Formula; Space group; Case; Theory; Remark; γ_surf [J/m2]
Zr6Pd7Al16; Fm-3m; (211) surface; PBEsol; -; 1.91
orthorhombic Ag8CrSn3Te4S8; Fmm2; (0 1 0) slab; r2SCAN+rVV10; -; 0.40
orthorhombic YCoC2 (yttrium cobalt carbide); Amm2; (1 1 1) slab, without spin polarization; r2SCAN; -; 1.65
Cs2WSe4; Pnma; (210) surface; r2SCAN+rVV10; -; 0.24
cubic Al27AsP26; F-43m; (3 3 1) slab; r2SCAN; may be polar; 1.31
Ca3GaAs3; Pnma; (100) surface; r2SCAN; -; 0.53
hexagonal Nd5Ge3N; P63/mcm; (10-12) slab; r2SCAN; -; 1.06
trigonal Fe4Ti2O9 (iron titanium oxide); P-3; (10-14) slab; r2SCAN; -; 0.99
orthorhombic ordered Mg0.4Cd0.2Zn0.4Se; Imm2; (0 1 0) slab; r2SCAN; -; 0.41
monoclinic ordered AgGaTe0.5S1.5; C2; (2 0 -1) slab; r2SCAN; -; 0.37
rhombohedral Ba-Au compound Ba3Au2; R-3; (0001) slab; r2SCAN; -; 0.43
PdAg6; R-3m; (11-20) surface; PBEsol; -; 1.10